First-principles data

Q: What does ωB97M-V//ωB97X-D3(BJ) give for dissociative electron attachment to gas-phase WH yielding H⁻ and W (remark: not checked against measurements; a ground state's spin is unsure)?
A: The minimum energy thermochemically required for the reaction at 0 K is 2.11 eV.

Q: What does CCSD(T)//ωB97X-D3(BJ) give for the gas-phase ion-pair formation e⁻ + ScCl2(OEt) → ScCl(OEt)⁺ + Cl⁻ + e⁻ (remark: not checked against measurements)?
A: The minimum energy thermochemically required for the reaction at 0 K is 8.08 eV.

Q: What does CCSD(T)//ωB97X-D3(BJ) give for the gas-phase dissociative electron attachment e⁻ + MoOCl(OMe) → MoOCl + OCH3⁻ (remark: not checked against measurements; some of this molecule's thresholds have a large triples correction)?
A: The minimum energy thermochemically required for the reaction at 0 K is 2.60 eV.

Task: estimate the ωB97M-V//ωB97X-D3(BJ) result for dissociative electron capture by gaseous CrO2 to give CrO + O⁻ (remark: not checked against measurements; unsure, as CCSD(T) disagrees; the double hybrid and the other functionals disagree).
Answer: minimum energy thermochemically required for the reaction at 0 K 3.58 eV

Q: What does PBE0-D3(BJ)//ωB97X-D3(BJ) give for the electron-induced ion-pair dissociation of gaseous RuCl2(CO)4 into CO⁺ and RuCl2(CO)3⁻ (remark: not checked against measurements)?
A: The minimum energy thermochemically required for the reaction at 0 K is 12.37 eV.

Q: What does ωB97M-V//ωB97X-D3(BJ) give for ion-pair production in the gas phase (e + YFCl2 → YCl2⁺ + F⁻ + e) (remark: not checked against measurements)?
A: The minimum energy thermochemically required for the reaction at 0 K is 10.06 eV.

Q: What does ωB97M-V//ωB97X-D3(BJ) give for the gas-phase ion-pair formation e⁻ + 1-C4F8 → CF3CFCFCF2⁺ + F⁻ + e⁻ (parent molecule: octafluoro-1-butene) (remark: not checked against measurements)?
A: The minimum energy thermochemically required for the reaction at 0 K is 9.55 eV.

Q: What does r2SCAN-D4//ωB97X-D3(BJ) give for NbOF⁺ formation from gas-phase NbOF2 (e⁻ + NbOF2 → NbOF⁺ + F + 2e⁻) (remark: not checked against measurements)?
A: The minimum energy thermochemically required for the reaction at 0 K is 14.48 eV.

Q: What does B2GP-PLYP-D3(BJ)//ωB97X-D3(BJ) give for ion-pair production in the gas phase (e + CH2CHO → C2H3⁺ + O⁻ + e) (parent molecule: vinoxy radical) (remark: not checked against measurements)?
A: The minimum energy thermochemically required for the reaction at 0 K is 12.57 eV.

Q: What does r2SCAN-D4//ωB97X-D3(BJ) give for Cu⁻ formation from gaseous Cu(OH) by electron attachment with loss of neutral OH (remark: not checked against measurements)?
A: The minimum energy thermochemically required for the reaction at 0 K is 1.91 eV.

Task: estimate the PBE0-D3(BJ)//ωB97X-D3(BJ) result for the gas-phase ion-pair formation e⁻ + HfI(NMe2)2 → Hf(NMe2)2⁺ + I⁻ + e⁻ (remark: not checked against measurements).
Answer: minimum energy thermochemically required for the reaction at 0 K 6.53 eV

Task: estimate the CCSD(T)//ωB97X-D3(BJ) result for dissociative electron attachment to gas-phase GaI3 yielding GaI2⁻ + I (remark: not checked against measurements).
Answer: minimum energy thermochemically required for the reaction at 0 K -0.42 eV

Q: What does PBE0-D3(BJ)//ωB97X-D3(BJ) give for the gas-phase dissociative electron attachment e⁻ + Ru(CO)3(CNMe) → Ru(CO)3 + CNMe⁻ (as loosely held pieces) (CNMe: methyl isocyanide) (remark: not checked against measurements)?
A: The minimum energy thermochemically required for the reaction at 0 K is 2.40 eV.

Task: estimate the r2SCAN-D4//ωB97X-D3(BJ) result for the gas-phase ion-pair formation e⁻ + c-C4H2F4 → C4H2F3⁺ (SMILES F[C]1C=CC1(F)F) + F⁻ + e⁻ (parent molecule: 3,3,4,4-tetrafluorocyclobutene) (remark: not checked against measurements).
Answer: minimum energy thermochemically required for the reaction at 0 K 9.43 eV

Task: estimate the ωB97M-V//ωB97X-D3(BJ) result for the gas-phase dissociative ionization e⁻ + Sn(OH)(acac) → Sn(acac)⁺ + OH + 2 e⁻ (acac: acetylacetonato) (remark: not checked against measurements).
Answer: minimum energy thermochemically required for the reaction at 0 K 9.69 eV

Q: What does PBE0-D3(BJ)//ωB97X-D3(BJ) give for the gas-phase dissociative electron attachment e⁻ + GeMe3(O2CH) → GeMe3 + O2CH⁻ (remark: not checked against measurements)?
A: The minimum energy thermochemically required for the reaction at 0 K is 1.03 eV.